[r2SCAN on HSE06 geometries] wurtzite GaN, substitutional iron on the gallium site next to substitutional cadmium on the gallium site, charge -1, spin 5/2, about Cs symmetry, nucleus: Ga with 4 N at 1.94 to 1.95 Å, 3.17 Å from the atom with the most spin, mean of 2 alike, the lower in isotropic coupling's size of 2 such (remark: the isotropic part lacks core polarization; in a test radical the isotropic part was over 25% off the all-electron value): ⁶⁹Ga isotropic hyperfine coupling = 6.82 MHz, anisotropic part (A∥ − a_iso)/2 of the ⁶⁹Ga hyperfine interaction = 0.87 MHz